First-principles data

[PET-OMat-S (machine-learned potential)] rhombohedral C2NbSi (R3m): lowest optical phonon at the zone centre (negative if imaginary) = 150.1 cm⁻¹